Compound & System & Method & Remark & Result \\
\hline
a-Al$_{0.79}$P$_{0.21}$O$_{1.71}$ & - & r²SCAN+rVV10 & a learned potential made the glass & vibrational specific heat (harmonic, T = 100 K) 0.241 kJ/(kg K); vibrational specific heat (harmonic, T = 150 K) 0.404 kJ/(kg K); vibrational specific heat (harmonic, T = 200 K) 0.548 kJ/(kg K); vibrational specific heat (harmonic, T = 250 K) 0.667 kJ/(kg K); vibrational specific heat (harmonic, T = 300 K) 0.764 kJ/(kg K); vibrational specific heat (harmonic, T = 400 K) 0.903 kJ/(kg K) \\
amorphous ZrSiO4 & interstitial H, mean over sites, Fermi level at the valence band's top, against H2 molecules & hybrid DFT (HSE06) & this method failed its lab check; a learned potential made the glass & formation energy for q = +1 -3.57 eV; formation energy for q = -1 4.90 eV \\